Simulation summary

Within DFT (PBE), TaNbAsP in Pmn2₁ ((2,2) superlattice) is found to have a mean distance from Ta to its 6 nearest neighbours of 2.588 Å.